Computed values

formula	space group	system	theory	remark	E_f [eV]
FeNi	R-3m, #166	neutral O interstitial, 32-atom supercell, Ni-rich conditions	r²SCAN+rVV10	doubtful: it includes the strain energy of another functional's geometry	-0.1
half-Heusler titanium nickel tin	F-43m, #216	neutral Ti vacancy, relative to the pure elements, supercell of 24 atoms	PBEsol	-	3.9
Sc3Ga2AlN6	Cm	neutral Ga vacancy (site 2 of 2), 36-atom cell, from the pure elements	MACE-MPA-0 (machine-learned potential)	-	3.8
LuGaO3	C2/m, #12	neutral O vacancy (site 2 of 3), relative to the pure elements, supercell of 30 atoms	PBE	doubtful: it includes the strain energy of another functional's geometry	4.7
anti-NiAs-type niobium nitride	-	neutral N self-interstitial, 36-atom supercell, N-rich conditions	LDA	doubtful: it includes the strain energy of another functional's geometry	2.9
AlBNP	R3m	neutral Al-on-P antisite, 28-atom cell, from the pure elements	LDA	doubtful: it includes the strain energy of another functional's geometry	3.9
Mg2ZnO3	Immm, #71	neutral antisite Zn on the Mg sublattice, +1.5% biaxial strain in the (001) plane (cubic {110}), 30-atom supercell, referenced to the pure elements	PBEsol	-	2.9
In2AlN2P	Cm, #8	neutral In vacancy (site 3 of 4), relative to the pure elements, supercell of 36 atoms	PBEsol	-	3.9